First-principles data

Task: estimate the DFT-PBEsol result for a (110) slab of zirconium platinum silicide (ZrPtSi) (space group No. 216) (6.4 Å thick film).
Answer: average nearest-neighbor distance 2.528 Å, geometric slab thickness excluding atomic radii 4.430 Å and shortest interatomic distance 2.447 Å

Task: estimate the DFT-PBEsol result for the (110) surface of rock-salt YBi (space group Fm-3m) (6.6 Å film).
Answer: average nearest-neighbor distance 3.073 Å, geometric slab thickness excluding atomic radii 4.785 Å and shortest interatomic distance 3.014 Å

Task: estimate the DFT-PBE result for the (010) surface of W3Ge2Si4 (space group C2/m) (4.6 Å film).
Answer: average nearest-neighbor distance 2.564 Å, geometric slab thickness excluding atomic radii 3.055 Å and shortest interatomic distance 2.512 Å

Task: estimate the DFT-PBE result for the (11-20) surface of GaAs (space group P63/mmc) (3.8 Å film).
Answer: average nearest-neighbor distance 2.632 Å, geometric slab thickness excluding atomic radii 2.569 Å and shortest interatomic distance 2.631 Å

Task: estimate the DFT-PBEsol result for a (11-20) slab of tungsten molybdenum nitride (WMoN) (space group No. 160) (7.2 Å thick film).
Answer: average nearest-neighbor distance 2.041 Å, geometric slab thickness excluding atomic radii 6.045 Å and shortest interatomic distance 1.942 Å

Task: estimate the DFT-PBEsol result for a (11-20) slab of tantalum molybdenum carbide (TaMoC2) (space group No. 187) (7.4 Å thick film).
Answer: average nearest-neighbor distance 2.101 Å, geometric slab thickness excluding atomic radii 5.769 Å and shortest interatomic distance 1.996 Å

Task: estimate the r2SCAN+D3(BJ) result for a nanosheet of orthorhombic arsenic (1L).
Answer: average nearest-neighbor distance 2.467 Å, z_max − z_min of the atomic positions 2.365 Å, unit-cell edge length a 3.622 Å and lattice constant b 4.754 Å

Q: What does DFT-PBE give for the (0001) surface of MoGaSi (space group P3212) (13.2 Å film)?
A: The average nearest-neighbor distance is 2.575 Å, the geometric slab thickness excluding atomic radii is 11.31 Å and the shortest interatomic distance is 2.488 Å.

Q: What does DFT-PBEsol give for a (11-20) film of Bi (about 9 Å thick, with Sn for the outermost Bi)?
A: The average nearest-neighbor distance is 3.053 Å, the z_max − z_min of the atomic positions is 6.463 Å and the separation between a replacement atom and the closest atom in the rest of the thin film is 3.053 Å.

Q: What does DFT-PBEsol give for a (110) slab of iron nickel boride (FeNi3B2) (space group No. 42) (7.2 Å thick film) (remark: not the ground state)?
A: The average nearest-neighbor distance is 2.019 Å, the geometric slab thickness excluding atomic radii is 6.293 Å and the shortest interatomic distance is 1.949 Å.

Task: estimate the DFT-PBEsol result for the (100) surface of ZrTiSi2 (space group Pmn21) (7.4 Å film).
Answer: average nearest-neighbor distance 2.488 Å, geometric slab thickness excluding atomic radii 5.707 Å and shortest interatomic distance 2.374 Å

Q: What does PBE+D3(BJ) give for a nanosheet of aluminium trichloride (AlCl3) (space group No. 12) (3-layer slab)?
A: The average nearest-neighbor distance is 2.332 Å, the z_max − z_min of the atomic positions is 14.43 Å and the mean interlayer distance is 5.879 Å.

Q: What does DFT-PBEsol give for a film, in (110) orientation, of copper zinc oxide (CuZnO2) (~8 Å thick ({110} of the parent tetragonal lattice), outermost Cu replaced by Mg)?
A: The average nearest-neighbor distance is 1.928 Å, the z_max − z_min of the atomic positions is 4.843 Å and the separation between a replacement atom and the closest atom in the rest of the thin film is 1.962 Å.

Task: estimate the DFT-PBE result for a film, in (010) orientation, of indium gallium aluminum arsenide (InGaAlAs3) (~10 Å thick ({100} of the parent tetragonal lattice), outermost As replaced by Sb).
Answer: average nearest-neighbor distance 2.539 Å, z_max − z_min of the atomic positions 9.487 Å and separation between a replacement atom and the closest atom in the rest of the thin film 2.615 Å

Task: estimate the DFT-PBEsol result for a (001) slab of iron cobalt silicide (FeCoSi4) (space group No. 12) (19.3 Å thick film) (remark: doubtful).
Answer: average nearest-neighbor distance 2.283 Å, geometric slab thickness excluding atomic radii 18.41 Å and shortest interatomic distance 2.250 Å

Task: estimate the PBE+D3(BJ) result for a nanosheet of tungsten(IV) telluride (WTe2) (space group No. 31) (3-layer slab).
Answer: average nearest-neighbor distance 2.742 Å, z_max − z_min of the atomic positions 17.85 Å and mean interlayer distance 6.839 Å

Task: estimate the DFT-PBEsol result for a (100) slab of hafnium nickel silicide (HfNiSi2) (space group No. 31) (5.7 Å thick film).
Answer: average nearest-neighbor distance 2.427 Å, geometric slab thickness excluding atomic radii 4.139 Å and shortest interatomic distance 2.290 Å

Task: estimate the DFT (LDA) result for a (11-20) slab of cadmium zinc oxide (CdZnO2) (space group No. 160) (8.3 Å thick film).
Answer: average nearest-neighbor distance 1.947 Å, geometric slab thickness excluding atomic radii 7.054 Å and shortest interatomic distance 1.833 Å

Q: What does DFT-PBEsol give for a (100) slab of lithium barium gallium phosphide (LiBaGaP2) (space group No. 119) (6.0 Å thick film)?
A: The average nearest-neighbor distance is 2.532 Å, the geometric slab thickness excluding atomic radii is 4.855 Å and the shortest interatomic distance is 2.300 Å.

Task: estimate the DFT-PBEsol result for a (11-20) slab of palladium ditelluride (PdTe2) (space group No. 164) (4.0 Å thick film).
Answer: average nearest-neighbor distance 2.560 Å, geometric slab thickness excluding atomic radii 1.814 Å and shortest interatomic distance 2.560 Å

Q: What does DFT-PBE give for the chalcopyrite zinc germanium diphosphide(110) surface (5.8 Å thick film)?
A: The average nearest-neighbor distance is 2.321 Å, the geometric slab thickness excluding atomic radii is 4.496 Å and the shortest interatomic distance is 2.246 Å.

Task: estimate the DFT-PBEsol result for a (010) slab of Ca2In intermetallic (space group No. 62) (10.6 Å thick film).
Answer: average nearest-neighbor distance 3.277 Å, geometric slab thickness excluding atomic radii 9.054 Å and shortest interatomic distance 3.180 Å

Task: estimate the DFT-PBE result for the Na6SiTe(11-20) surface (space group No. 187) (8.0 Å thick film).
Answer: average nearest-neighbor distance 3.021 Å, geometric slab thickness excluding atomic radii 6.411 Å and shortest interatomic distance 2.869 Å

Q: What does DFT-PBEsol give for the (111) surface of α′-Ag3In (space group Pm-3m) (4.8 Å film)?
A: The average nearest-neighbor distance is 2.917 Å, the geometric slab thickness excluding atomic radii is 2.685 Å and the shortest interatomic distance is 2.914 Å.

Task: estimate the DFT-PBEsol result for a (11-20) slab of indium aluminum phosphide (InAl4P5) (space group No. 160) (5.9 Å thick film).
Answer: average nearest-neighbor distance 2.359 Å, geometric slab thickness excluding atomic radii 4.672 Å and shortest interatomic distance 2.319 Å

Task: estimate the DFT-r2SCAN result for the rock salt aluminium nitride(001) surface (6.1 Å thick film).
Answer: average nearest-neighbor distance 2.002 Å, geometric slab thickness excluding atomic radii 4.114 Å and shortest interatomic distance 1.987 Å

Q: What does PBE+D3(BJ) give for a sheet of In4Ga2Se5S (space group Cm) (2 layers)?
A: The average nearest-neighbor distance is 2.551 Å, the z_max − z_min of the atomic positions is 13.60 Å and the mean interlayer distance is 8.205 Å.

Q: What does rev-vdW-DF2 give for a sheet of alpha-GeSe (space group Pnma) (3 layers)?
A: The average nearest-neighbor distance is 2.563 Å, the z_max − z_min of the atomic positions is 13.67 Å and the mean interlayer distance is 5.541 Å.

Task: estimate the DFT-PBE result for the zinc blende gallium(III) antimonide(110) surface (space group No. 216) (4.4 Å thick film).
Answer: average nearest-neighbor distance 2.643 Å, geometric slab thickness excluding atomic radii 2.777 Å and shortest interatomic distance 2.643 Å

Task: estimate the PBE+D3(BJ) result for a nanosheet of WSSe (space group No. 160) (3-layer slab).
Answer: average nearest-neighbor distance 2.454 Å, z_max − z_min of the atomic positions 15.70 Å and mean interlayer distance 6.218 Å

Task: estimate the DFT-PBEsol result for a film, in (001) orientation, of zinc(II) fluoride (ZnF2) (approximately 8 Å thick, with Mg on the outermost Zn sites).
Answer: average nearest-neighbor distance 1.934 Å, z_max − z_min of the atomic positions 6.286 Å and separation between a replacement atom and the closest atom in the rest of the thin film 1.888 Å

Q: What does DFT-PBE give for the tetragonal AISe(110) surface (6.6 Å thick film)?
A: The average nearest-neighbor distance is 2.582 Å, the geometric slab thickness excluding atomic radii is 5.049 Å and the shortest interatomic distance is 2.535 Å.